DFT results

crystal  space group  system  experiment  method  net magnetic moment μ [μ_B/atom]
IrRuCl6  -  2D form, uniaxial ε = -1% along the shortest lattice translation  -  PW91  0.1
CoNi3  R-3m  -  Co0.25Ni0.75 (alloy, fcc, Fm-3m): saturation moment per atom 0.876 μB (298 K)  DFT (PBEsol)  0.9
orthorhombic TiV3O8  Immm, orthorhombic  -  -  PW91  0.3
tetragonal SrCaVO4  I4mm, tetragonal  ε_[001] = -2.4%, uniaxial  -  DFT (PBE)  0.1